First-principles data

Crystal, Symmetry, Theory, Remark, Result
MoAg2, R-3m, EAM (force field), -, Hill shear modulus 33.64 GPa; modulus of elasticity (Hill average) 91.36 GPa; elastic stiffness constant C11 166.8 GPa; elastic stiffness constant C12 98.21 GPa; elastic stiffness constant C13 64.00 GPa; elastic stiffness constant C33 180.2 GPa
Mg7Ga, Fm-3m, PET-MAD-S 1.6 (machine-learned potential), -, Hill shear modulus 18.42 GPa; modulus of elasticity (Hill average) 47.65 GPa; elastic stiffness constant C11 51.53 GPa; elastic stiffness constant C12 31.95 GPa; elastic stiffness constant C44 28.08 GPa; Poisson's ratio (Hill) 0.294
Ca2AgInTe4, I-42m, PET-MAD-S 1.6+D3(BJ) (machine-learned potential), -, Hill shear modulus 5.04 GPa; modulus of elasticity (Hill average) 14.42 GPa; elastic stiffness constant C11 36.46 GPa; elastic stiffness constant C12 33.70 GPa; elastic stiffness constant C13 33.36 GPa; elastic stiffness constant C33 44.40 GPa
BaHOAt, C2/m, PET-MAD-S 1.6 (machine-learned potential), -, Hill shear modulus 5.70 GPa; modulus of elasticity (Hill average) 15.11 GPa; frequency of the highest optical mode at Γ in the computed cell 3718 cm-1; Poisson's ratio (Hill) 0.326; polycrystalline P-wave velocity 2.078 km s⁻¹; aggregate shear-wave velocity VS 1.055 km s⁻¹
YAuSi, P-62m, PET-OMat-S (machine-learned potential), -, Hill shear modulus 41.93 GPa; modulus of elasticity (Hill average) 110.0 GPa; elastic stiffness constant C11 141.1 GPa; elastic stiffness constant C12 61.62 GPa; elastic stiffness constant C13 81.72 GPa; elastic stiffness constant C33 145.8 GPa
ordered CuScSe0.5S0.5Te, C2, MACE-MPA-0+D3(BJ) (machine-learned potential), -, Hill shear modulus 32.30 GPa; modulus of elasticity (Hill average) 82.46 GPa; Poisson's ratio (Hill) 0.277; polycrystalline P-wave velocity 4.263 km s⁻¹; aggregate shear-wave velocity VS 2.369 km s⁻¹; Debye temperature ΘD from the average sound velocity 284.5 K
AgCu2AsSe4, Pmn21, MACE-MPA-0 (machine-learned potential), -, Hill shear modulus 14.10 GPa; modulus of elasticity (Hill average) 38.60 GPa; Poisson's ratio (Hill) 0.368; polycrystalline P-wave velocity 3.510 km s⁻¹; aggregate shear-wave velocity VS 1.603 km s⁻¹; Debye temperature ΘD from the average sound velocity 187.3 K
Ti3Nb3Ir2, R32, DFT (PBEsol), -, Hill shear modulus 84.54 GPa; modulus of elasticity (Hill average) 224.0 GPa; elastic stiffness constant C11 320.1 GPa; elastic stiffness constant C12 153.4 GPa; elastic stiffness constant C13 167.4 GPa; elastic stiffness constant C33 303.6 GPa
MgTa2O6 (magnesium tantalate), C2/m, DFT (r2SCAN), -, Hill shear modulus 53.05 GPa; modulus of elasticity (Hill average) 139.1 GPa; Poisson's ratio (Hill) 0.311; polycrystalline P-wave velocity 5.186 km s⁻¹; aggregate shear-wave velocity VS 2.715 km s⁻¹
ordered Cs1.5K0.5Te, P-4m2, PET-OMAD-S (machine-learned potential), -, Hill shear modulus 3.88 GPa; modulus of elasticity (Hill average) 10.46 GPa; elastic stiffness constant C11 16.01 GPa; elastic stiffness constant C12 10.16 GPa; elastic stiffness constant C13 8.20 GPa; elastic stiffness constant C33 17.58 GPa
Na2HPS4, Cm, SevenNet-l3i5 (machine-learned potential), doubtful: it relaxed to a cell whose proportions differ from the given one's by over 8%, Hill shear modulus 4.07 GPa; modulus of elasticity (Hill average) 10.83 GPa; frequency of the highest optical mode at Γ in the computed cell 2448 cm-1; Poisson's ratio (Hill) 0.332; polycrystalline P-wave velocity 3.012 km s⁻¹; aggregate shear-wave velocity VS 1.510 km s⁻¹
LaPtGe3, I4mm, PET-OMat-S (machine-learned potential), -, Hill shear modulus 37.08 GPa; modulus of elasticity (Hill average) 97.93 GPa; elastic stiffness constant C11 146.2 GPa; elastic stiffness constant C12 67.24 GPa; elastic stiffness constant C13 62.82 GPa; elastic stiffness constant C33 141.3 GPa